Simulation summary

| compound | case | theory | remark | result |
|---|---|---|---|---|
| W_2 on Ge(100)-(2×1) fully terminated by H at one H per dimer atom | lowest-energy motif found, surface reactions not excluded | rev-vdW-DF2 | the same calculation in r2SCAN+rVV10 missed its lab check; an atom lies within the surface; includes the cost of raising sunken adatoms to the surface; it reacts with the surface, and a lower structure may well be missing | E_b/n relative to isolated adatoms (positive = attractive) 0.41 eV |
| GaP (F-43m) with Cd on 3.12% of the Ga sites (7.7×10²⁰ cm⁻³) | periodic array of neutral dopants, at the undoped r2SCAN lattice, no spin-orbit coupling | TASK on r2SCAN geometries | not checked against measurements | zone-folding-corrected Fermi velocity ratio v_F(doped)/v_F(undoped band) 0.96; retained spectral weight (unfolded band, Fermi surface) 83 %; fraction of the band's weight on cadmium at the Fermi surface 4.7 %; band weight on replaced host atom (undoped, at FS) 0.8 % |